First-principles data

transition-state theory on HSE06-D3(BJ)//r²SCAN+rVV10 gives the reaction O-[C5H10F3Si]* + Hf(NMe2)4 → O-Hf(NMe2)3* + [C5H10F3Si]NMe2 (Hf(NMe2)4 = tetrakis(dimethylamido)hafnium) at a full inhibitor layer of (dimethylamino)dimethyl(3,3,3-trifluoropropyl)silane (bound by SiMe2(C2H4CF3)(NMe2) + H* → SiC5H10F3* + C2H7N; 1.7 per nm²) on amorphous HfO2 with 6.7 OH per nm² (1.19 nm² cell, gas at 10 Pa) (remark: not checked against measurements; an unconfirmed saddle; one patch of a glass that a learned potential made; other bonds change too; with estimated vibrations) a common logarithm of the forward reaction rate coefficient (per second, from the adsorbed state) at 250 °C of -7.1.